DFT results

α-iron trifluoride by r2SCAN+U -> calculated E_g (Li-filled) 1.01 eV
Fe3Cr4Nb3O20 (Cmmm), element: Li by r2SCAN+U -> calculated E_g (Li-filled) 1.00 eV
LiTiVO4 (Imma), element: Li by r2SCAN -> calculated E_g (Li-filled) 0.00 eV
MgFeF6 (No. 2), element: Li by r2SCAN+U -> calculated E_g (Li-filled) 4.17 eV
NiGaF6 (No. 148), element: Li by r2SCAN+U -> calculated E_g (Li-filled) 5.41 eV
neodymium chromate(V) (NdCrO4) (No. 141) by r2SCAN+U (remark: 4f levels left out) -> calculated E_g (Li-filled) 1.87 eV
tetragonal praseodymium orthovanadate (No. 141), element: Li by r2SCAN (remark: 4f levels left out) -> calculated E_g (Li-filled) 0.86 eV
CdNiCo3O8 (No. 166) by r2SCAN+U -> calculated E_g (Li-filled) 0.00 eV